DFT-r2SCAN run on symmetric [1-210] tilt GB on the (20-27) plane in hcp Ru (remark: not checked against measurements; a lower structure may exist; the work of separation may be too high; may not be converged; the cut leaves faces that lie above the crystal's plain ones) finished: work of separation = 5.25 J m⁻²
DFT-HSE06 run on the (-112) twin boundary in monoclinic ZrO2 (remark: not checked against measurements; a lower structure may exist; may depend on the cell's size) finished: work of separation = 1.39 J m⁻²